Simulation summary

tetragonal Sc2Rh5P2 (P4/mmm)
functional: DFT (r2SCAN)
bulk elastic modulus: 189 GPa

tetragonal HfTaSe (P4/nmm)
functional: r2SCAN+rVV10
bulk elastic modulus: 79 GPa